Relaxed structures from a DFT study of these cases:
- the reaction Al(CH3COO)* + F* + CH3COOH(g) → Al(CH3COO)2* + HF(g) at a top Al atom (originally bonded to 6 F) on α-AlF3(01-12) at its sixfold site
- the reaction Al(CH3COO)2* + F* → Al vacancy + AlF(CH3COO)2(g) at a top Al atom (originally bonded to 6 F) on α-AlF3(01-12) at its sixfold site
- the reaction Al* + 3 F* → Al vacancy + AlF3(g) at a top Al atom (originally bonded to 6 F) on α-AlF3(01-12) at its sixfold site
- the reaction Al* + 3 F* + 2 CH3COOH(g) → Al vacancy + AlF(CH3COO)2(g) + 2 HF(g) at a top Al atom (originally bonded to 6 F) on α-AlF3(01-12) at its sixfold site
- the vacancy left by removing a top Al atom (originally bonded to 6 F) and 3 F on α-AlF3(01-12) at its sixfold site
- the etch reaction AlF3(s) + 2 CH3COOH(g) → AlF(CH3COO)2(g) + 2 HF(g) of bulk AlF3 (R-3c)
- a top Al atom (originally bonded to 6 F) carrying 1 CH3COO (the surface has 1 F fewer) on α-AlF3(01-12) at its sixfold site
- a top Al atom (originally bonded to 6 F) carrying 2 CH3COO (the surface has 2 F fewer) on α-AlF3(01-12) at its sixfold site

They can include metastable forms and reference structures, such as a clean host or a free molecule. Learned potentials proposed many of the starting structures, and made any amorphous part.

A slab (Al48C4F142H6O4), relaxed in r2SCAN+rVV10 with the first 56 atoms held:
204
Lattice="13.872 0 0 0.5614 13.8607 0 0 0 30" pbc="T T F"
F 6.68 0.451 6
F 13.616 0.451 6.001
F 3.353 3.916 6
F 10.285 3.914 6.001
F 6.958 7.379 6.001
F 13.898 7.383 6
F 3.633 10.847 6
F 10.57 10.849 6
F 1.965 0.369 7.363
F 8.901 0.369 7.363
F 3.991 1.794 7.396
F 10.927 1.794 7.397
F 5.574 3.834 7.363
F 12.509 3.834 7.362
F 0.663 5.26 7.395
F 7.6 5.259 7.396
F 2.246 7.3 7.363
F 9.181 7.299 7.362
F 4.272 8.725 7.396
F 11.207 8.725 7.395
F 5.854 10.765 7.363
F 12.791 10.765 7.363
F 0.944 12.19 7.396
F 7.88 12.19 7.396
Al 0.153 0.141 7.579
Al 7.089 0.141 7.579
Al 3.762 3.606 7.579
Al 10.697 3.606 7.58
Al 0.434 7.072 7.579
Al 7.37 7.071 7.579
Al 4.042 10.536 7.579
Al 10.978 10.537 7.579
Al 3.605 0.18 7.966
Al 10.541 0.18 7.967
Al 0.277 3.646 7.966
Al 7.214 3.645 7.967
Al 3.886 7.111 7.966
Al 10.822 7.111 7.965
Al 0.559 10.576 7.966
Al 7.494 10.576 7.966
F 6.93 1.913 8.076
F 13.866 1.913 8.076
F 2.002 3.298 8.083
F 8.938 3.297 8.086
F 3.603 5.378 8.076
F 10.539 5.378 8.075
F 5.611 6.763 8.085
F 12.546 6.763 8.082
F 7.211 8.843 8.075
F 14.147 8.843 8.077
F 2.283 10.227 8.084
F 9.219 10.228 8.083
F 3.883 12.308 8.076
F 10.819 12.308 8.077
F 5.891 13.693 8.084
F 12.827 13.693 8.084
F 4.143 3.344 9.423
F 11.08 3.335 9.423
F 0.81 6.803 9.417
F 7.747 6.803 9.418
F 4.417 10.267 9.421
F 11.36 10.263 9.416
F 1.086 13.753 9.451
F 8.025 13.755 9.452
F 3.306 0.605 9.618
F 10.255 0.609 9.62
F 6.899 4.055 9.617
F 13.832 4.06 9.614
F 3.566 7.536 9.614
F 10.502 7.534 9.613
F 7.17 10.992 9.612
F 14.105 11.003 9.61
F 5.471 0.604 10.905
F 12.411 0.606 10.914
F 0.668 2.017 10.941
F 7.613 2.014 10.944
F 2.13 4.072 10.859
F 9.068 4.058 10.864
F 4.271 5.49 10.885
F 11.204 5.479 10.886
F 5.729 7.537 10.877
F 12.663 7.532 10.871
F 0.938 8.946 10.862
F 7.879 8.939 10.868
F 2.403 10.991 10.87
F 9.342 10.981 10.854
F 4.561 12.41 10.878
F 11.515 12.407 10.88
Al 3.88 3.745 11.139
Al 10.815 3.735 11.135
Al 0.546 7.212 11.128
Al 7.481 7.208 11.131
Al 4.157 10.678 11.136
Al 11.091 10.671 11.123
Al 0.285 0.273 11.2
Al 7.22 0.268 11.208
Al 0.418 3.756 11.344
Al 4.015 7.218 11.349
Al 10.951 7.209 11.345
Al 0.688 10.674 11.334
Al 7.626 10.667 11.343
Al 3.759 0.283 11.356
Al 10.7 0.274 11.355
Al 7.35 3.748 11.35
F 3.493 2.05 11.614
F 10.444 2.035 11.634
F 5.596 3.434 11.62
F 12.533 3.432 11.615
F 7.093 5.517 11.591
F 14.026 5.521 11.596
F 2.26 6.894 11.612
F 9.2 6.887 11.611
F 3.762 8.979 11.612
F 10.705 8.973 11.614
F 5.87 10.343 11.61
F 12.804 10.345 11.608
F 7.387 12.414 11.611
F 14.316 12.425 11.618
F 2.567 13.809 11.62
F 9.524 13.788 11.605
F 6.94 0.658 12.944
F 3.566 4.221 12.873
F 10.491 4.191 12.874
F 7.174 7.661 12.874
F 14.103 7.681 12.866
F 3.834 11.141 12.873
F 10.752 11.15 12.851
F 13.861 0.68 12.965
F 4.161 0.005 13.061
F 11.173 0.003 13.088
F 0.835 3.551 13.052
F 7.755 3.572 13.065
F 11.339 6.931 13.068
F 4.395 6.96 13.073
F 8.013 10.349 13.055
F 1.069 10.362 13.051
F 9.11 0.705 14.163
F 1.187 12.512 14.318
F 8.194 12.48 14.323
F 2.199 0.675 14.367
F 4.297 2.181 14.412
F 5.714 4.188 14.449
F 12.646 4.157 14.357
F 0.943 5.646 14.433
F 2.381 7.611 14.425
F 9.327 7.587 14.412
F 4.516 9.095 14.432
F 11.486 9.075 14.379
F 5.99 11.032 14.411
F 12.896 11.062 14.374
Al 3.976 3.903 14.523
Al 10.918 3.907 14.517
F 7.877 5.637 14.5
Al 0.641 7.376 14.514
Al 7.578 7.37 14.527
Al 4.243 10.836 14.524
Al 11.161 10.802 14.484
F 11.222 2.155 14.556
Al 0.494 0.419 14.654
Al 7.39 0.37 14.684
Al 10.731 0.394 14.846
Al 3.935 0.415 14.9
Al 0.547 3.899 14.877
Al 7.474 3.874 14.9
Al 4.145 7.347 14.912
Al 11.088 7.342 14.897
Al 0.811 10.81 14.852
Al 7.761 10.81 14.885
F 0.212 2.143 14.996
F 7.141 2.126 14.976
F 5.683 0.057 15.068
F 2.348 3.582 15.109
F 9.299 3.566 15.102
F 10.778 5.545 15.143
F 3.816 5.555 15.122
F 5.944 7.043 15.091
F 12.888 7.037 15.091
F 0.492 9.019 15.121
F 7.447 9.003 15.139
F 9.566 10.444 15.097
F 2.603 10.512 15.105
F 4.117 12.47 15.135
F 10.981 12.454 15.118
O 12.509 0.09 15.415
O 7.967 0.225 16.426
F 14.298 11.216 16.436
O 0.481 0.075 16.511
F 3.646 0.838 16.486
O 10.124 0.813 16.524
F 7.248 4.183 16.529
F 0.194 4.277 16.465
F 3.865 7.742 16.505
F 10.815 7.775 16.482
F 7.488 11.215 16.477
C 13.684 13.76 16.575
C 8.961 0.683 17.043
H 12.13 12.767 17.63
C 12.989 13.403 17.823
H 12.076 0.464 18.292
C 8.768 1.132 18.447
H 8.341 2.139 18.397
H 13.702 12.909 18.475
H 8.041 0.495 18.946
H 9.707 1.176 18.992

A slab (Al48C4F142H6O4), relaxed in r2SCAN+rVV10 with the first 56 atoms held:
204
Lattice="13.872 0 0 0.5614 13.8607 0 0 0 30" pbc="T T F"
F 6.68 0.451 6
F 13.616 0.451 6.001
F 3.353 3.916 6
F 10.285 3.914 6.001
F 6.958 7.379 6.001
F 13.898 7.383 6
F 3.633 10.847 6
F 10.57 10.849 6
F 1.965 0.369 7.363
F 8.901 0.369 7.363
F 3.991 1.794 7.396
F 10.927 1.794 7.397
F 5.574 3.834 7.363
F 12.509 3.834 7.362
F 0.663 5.26 7.395
F 7.6 5.259 7.396
F 2.246 7.3 7.363
F 9.181 7.299 7.362
F 4.272 8.725 7.396
F 11.207 8.725 7.395
F 5.854 10.765 7.363
F 12.791 10.765 7.363
F 0.944 12.19 7.396
F 7.88 12.19 7.396
Al 0.153 0.141 7.579
Al 7.089 0.141 7.579
Al 3.762 3.606 7.579
Al 10.697 3.606 7.58
Al 0.434 7.072 7.579
Al 7.37 7.071 7.579
Al 4.042 10.536 7.579
Al 10.978 10.537 7.579
Al 3.605 0.18 7.966
Al 10.541 0.18 7.967
Al 0.277 3.646 7.966
Al 7.214 3.645 7.967
Al 3.886 7.111 7.966
Al 10.822 7.111 7.965
Al 0.559 10.576 7.966
Al 7.494 10.576 7.966
F 6.93 1.913 8.076
F 13.866 1.913 8.076
F 2.002 3.298 8.083
F 8.938 3.297 8.086
F 3.603 5.378 8.076
F 10.539 5.378 8.075
F 5.611 6.763 8.085
F 12.546 6.763 8.082
F 7.211 8.843 8.075
F 14.147 8.843 8.077
F 2.283 10.227 8.084
F 9.219 10.228 8.083
F 3.883 12.308 8.076
F 10.819 12.308 8.077
F 5.891 13.693 8.084
F 12.827 13.693 8.084
F 4.143 3.339 9.416
F 0.812 6.802 9.416
F 7.745 6.809 9.425
F 4.422 10.267 9.42
F 11.352 10.264 9.42
F 1.084 13.747 9.45
F 8.041 13.729 9.416
F 11.054 3.357 9.459
F 3.29 0.606 9.614
F 10.241 0.598 9.619
F 6.922 4.08 9.614
F 13.849 4.056 9.616
F 3.57 7.541 9.613
F 10.505 7.525 9.617
F 7.174 11.001 9.614
F 14.103 11.003 9.609
F 5.466 0.6 10.851
F 12.404 0.589 10.924
F 0.688 2.003 10.933
F 7.613 2.018 10.872
F 2.142 4.071 10.863
F 4.276 5.49 10.879
F 11.21 5.481 10.923
F 5.733 7.539 10.88
F 12.666 7.533 10.871
F 0.939 8.943 10.858
F 7.875 8.951 10.887
F 2.405 10.989 10.865
F 9.337 10.994 10.874
F 4.562 12.409 10.868
F 11.49 12.401 10.868
F 9.072 4.062 10.961
Al 7.216 0.281 11.124
Al 3.882 3.744 11.131
Al 0.545 7.205 11.129
Al 7.484 7.209 11.141
Al 4.156 10.677 11.132
Al 11.089 10.668 11.134
Al 0.284 0.269 11.197
Al 10.833 3.735 11.218
Al 3.754 0.281 11.343
Al 10.69 0.266 11.35
Al 7.348 3.75 11.348
Al 4.019 7.217 11.347
Al 0.688 10.668 11.33
Al 7.624 10.679 11.348
Al 0.429 3.745 11.352
Al 10.955 7.208 11.357
F 3.499 2.042 11.613
F 10.432 2.013 11.629
F 5.593 3.416 11.578
F 12.564 3.397 11.607
F 7.088 5.516 11.612
F 14.035 5.513 11.598
F 2.266 6.894 11.609
F 9.198 6.895 11.618
F 3.769 8.981 11.613
F 10.698 8.978 11.61
F 12.804 10.347 11.61
F 5.872 10.359 11.617
F 7.383 12.444 11.611
F 14.321 12.419 11.617
F 2.572 13.798 11.625
F 9.492 13.809 11.615
F 6.899 0.751 12.857
F 3.62 4.217 12.876
F 7.173 7.673 12.883
F 14.109 7.677 12.864
F 3.839 11.147 12.871
F 10.759 11.149 12.875
F 13.856 0.673 12.959
F 0.882 3.534 13.049
F 10.611 4.164 12.952
F 1.08 10.356 13.043
F 4.764 13.853 13.045
F 7.622 3.476 13.074
F 4.407 6.962 13.07
F 11.346 6.985 13.078
F 8.007 10.403 13.073
F 11.648 13.753 13.074
F 11.267 2.047 14.183
F 2.213 0.674 14.314
F 1.23 12.502 14.303
F 9.054 0.611 14.397
F 4.32 2.157 14.366
F 12.724 4.154 14.369
F 0.981 5.645 14.422
F 2.389 7.623 14.415
F 9.318 7.581 14.437
F 4.533 9.099 14.426
F 5.992 11.045 14.43
F 12.91 11.085 14.363
F 8.157 12.536 14.388
Al 7.3 0.407 14.494
Al 3.989 3.889 14.531
F 7.845 5.615 14.463
Al 0.646 7.366 14.512
Al 7.58 7.354 14.531
F 11.473 9.1 14.459
Al 4.243 10.834 14.52
Al 11.177 10.833 14.518
Al 0.514 0.414 14.638
F 5.729 4.121 14.592
Al 11.01 3.801 14.692
Al 10.817 0.436 14.826
Al 0.821 10.805 14.837
Al 3.916 0.419 14.877
F 9.253 3.471 14.895
Al 7.514 3.846 14.916
Al 0.57 3.898 14.888
Al 4.144 7.348 14.907
Al 11.089 7.303 14.919
Al 7.754 10.798 14.905
F 0.25 2.132 15.008
F 5.694 0.062 15.092
F 7.179 2.026 15.144
F 2.382 3.551 15.105
F 10.767 5.535 15.098
F 3.828 5.554 15.104
F 5.946 7.047 15.105
F 12.902 7.028 15.099
F 0.496 9.018 15.107
F 7.449 9.006 15.141
F 2.615 10.506 15.106
F 9.557 10.509 15.105
F 4.124 12.479 15.123
F 11.027 12.494 15.202
O 12.585 0.065 15.383
O 11.196 3.24 16.445
F 14.318 11.207 16.425
O 0.541 0.053 16.503
F 3.639 0.86 16.457
O 10.391 1.143 16.472
F 0.322 4.288 16.49
F 10.813 7.734 16.507
F 3.859 7.751 16.498
F 7.492 11.244 16.49
F 7.407 4.172 16.555
C 13.745 13.737 16.556
C 10.613 2.279 17.018
H 12.056 12.96 17.612
C 13.036 13.386 17.799
H 9.182 3.055 18.31
H 13.67 12.695 18.349
H 12.362 0.435 18.395
C 10.118 2.491 18.403
H 9.914 1.553 18.911
H 10.814 3.117 18.959

A slab (Al48C4F142H6O4), relaxed in r2SCAN+rVV10 with the first 56 atoms held:
204
Lattice="13.872 0 0 0.5614 13.8607 0 0 0 30" pbc="T T F"
F 6.68 0.451 6
F 13.616 0.451 6.001
F 3.353 3.916 6
F 10.285 3.914 6.001
F 6.958 7.379 6.001
F 13.898 7.383 6
F 3.633 10.847 6
F 10.57 10.849 6
F 1.965 0.369 7.363
F 8.901 0.369 7.363
F 3.991 1.794 7.396
F 10.927 1.794 7.397
F 5.574 3.834 7.363
F 12.509 3.834 7.362
F 0.663 5.26 7.395
F 7.6 5.259 7.396
F 2.246 7.3 7.363
F 9.181 7.299 7.362
F 4.272 8.725 7.396
F 11.207 8.725 7.395
F 5.854 10.765 7.363
F 12.791 10.765 7.363
F 0.944 12.19 7.396
F 7.88 12.19 7.396
Al 0.153 0.141 7.579
Al 7.089 0.141 7.579
Al 3.762 3.606 7.579
Al 10.697 3.606 7.58
Al 0.434 7.072 7.579
Al 7.37 7.071 7.579
Al 4.042 10.536 7.579
Al 10.978 10.537 7.579
Al 3.605 0.18 7.966
Al 10.541 0.18 7.967
Al 0.277 3.646 7.966
Al 7.214 3.645 7.967
Al 3.886 7.111 7.966
Al 10.822 7.111 7.965
Al 0.559 10.576 7.966
Al 7.494 10.576 7.966
F 6.93 1.913 8.076
F 13.866 1.913 8.076
F 2.002 3.298 8.083
F 8.938 3.297 8.086
F 3.603 5.378 8.076
F 10.539 5.378 8.075
F 5.611 6.763 8.085
F 12.546 6.763 8.082
F 7.211 8.843 8.075
F 14.147 8.843 8.077
F 2.283 10.227 8.084
F 9.219 10.228 8.083
F 3.883 12.308 8.076
F 10.819 12.308 8.077
F 5.891 13.693 8.084
F 12.827 13.693 8.084
F 4.137 3.345 9.42
F 11.059 3.347 9.447
F 0.816 6.809 9.422
F 7.743 6.787 9.409
F 4.419 10.272 9.423
F 11.35 10.272 9.445
F 1.101 13.731 9.417
F 8.001 13.753 9.481
F 3.322 0.607 9.621
F 10.237 0.576 9.621
F 6.917 4.053 9.621
F 13.845 4.081 9.611
F 3.565 7.549 9.612
F 10.503 7.535 9.613
F 7.148 11.046 9.58
F 14.125 11.004 9.617
F 7.867 8.936 10.785
F 12.4 0.584 10.869
F 0.685 2.021 10.864
F 2.134 4.085 10.868
F 9.067 4.055 10.934
F 4.27 5.499 10.878
F 11.205 5.476 10.883
F 5.728 7.541 10.871
F 12.671 7.535 10.865
F 0.956 8.955 10.874
F 2.423 11.011 10.9
F 9.35 10.979 10.886
F 4.564 12.415 10.887
F 11.507 12.382 10.91
F 5.472 0.596 10.981
F 7.602 2.001 10.962
Al 0.277 0.285 11.128
Al 3.877 3.753 11.136
Al 0.546 7.214 11.135
Al 7.481 7.2 11.118
Al 4.166 10.682 11.137
Al 10.824 3.731 11.201
Al 7.624 10.663 11.237
Al 11.105 10.661 11.189
Al 7.225 0.266 11.263
Al 0.423 3.752 11.346
Al 4.014 7.223 11.344
Al 10.958 7.196 11.343
Al 0.7 10.682 11.347
Al 3.747 0.293 11.363
Al 10.692 0.257 11.359
Al 7.346 3.74 11.36
F 10.439 2.01 11.619
F 3.479 2.057 11.616
F 5.582 3.432 11.594
F 12.56 3.402 11.598
F 7.084 5.52 11.6
F 14.039 5.52 11.614
F 2.266 6.903 11.619
F 9.191 6.901 11.604
F 3.77 8.99 11.62
F 10.703 8.964 11.623
F 5.886 10.334 11.58
F 12.827 10.337 11.63
F 7.389 12.385 11.636
F 14.324 12.443 11.615
F 2.55 13.819 11.602
F 9.518 13.768 11.622
F 13.834 0.772 12.859
F 3.595 4.236 12.878
F 10.593 4.191 12.925
F 7.166 7.7 12.862
F 14.11 7.702 12.871
F 7.979 10.226 12.935
F 3.956 11.15 12.906
F 7.005 0.618 13.024
F 11.356 6.922 13.046
F 10.776 11.104 12.971
F 4.088 0.009 13.078
F 0.865 3.491 13.052
F 7.653 3.507 13.07
F 4.406 6.968 13.072
F 1.144 10.409 13.056
F 11.687 13.755 13.072
F 11.301 2.109 14.137
F 12.738 4.185 14.331
F 11.468 9.018 14.327
F 12.969 11.067 14.27
F 8.065 12.377 14.316
F 9.138 0.622 14.355
F 2.127 0.675 14.417
F 4.264 2.176 14.411
F 7.861 5.614 14.411
F 0.983 5.665 14.404
F 2.391 7.644 14.437
F 9.306 7.61 14.367
F 4.559 9.112 14.39
F 1.228 12.583 14.365
Al 0.396 0.469 14.498
Al 3.986 3.913 14.531
F 5.715 4.154 14.531
Al 7.591 7.324 14.498
Al 0.642 7.388 14.521
Al 7.8 10.693 14.588
Al 11.255 10.724 14.644
Al 4.237 10.828 14.575
Al 11.007 3.836 14.66
Al 7.39 0.341 14.836
Al 10.852 0.511 14.818
F 6.048 10.993 14.798
Al 3.897 0.435 14.907
F 9.268 3.486 14.927
Al 7.51 3.83 14.908
Al 0.563 3.917 14.887
Al 11.088 7.301 14.876
Al 4.15 7.358 14.899
Al 0.809 10.842 14.857
F 5.623 0.054 15.059
F 12.659 0.161 15.141
F 0.262 2.11 15.116
F 7.142 2.088 15.11
F 2.366 3.593 15.103
F 3.829 5.579 15.127
F 10.749 5.562 15.067
F 12.902 7.036 15.109
F 5.965 7.071 15.094
F 0.495 9.044 15.126
F 2.61 10.503 15.122
F 9.461 10.496 15.079
F 4.11 12.466 15.145
F 7.469 9.024 15.163
O 11.165 12.572 15.451
O 11.31 3.383 16.41
F 10.749 7.768 16.442
F 0.489 11.331 16.426
F 8.394 13.719 16.395
F 3.562 0.826 16.494
O 10.662 1.243 16.481
F 0.318 4.324 16.485
F 7.358 4.28 16.513
F 3.912 7.822 16.483
O 11.538 10.734 16.494
C 11.426 11.972 16.602
C 10.933 2.358 17.035
C 11.53 12.659 17.896
H 12.389 13.33 17.88
H 10.635 13.264 18.046
C 10.761 2.48 18.508
H 9.781 2.939 18.674
H 11.654 11.91 18.671
H 11.514 3.155 18.911
H 10.778 1.514 19.003
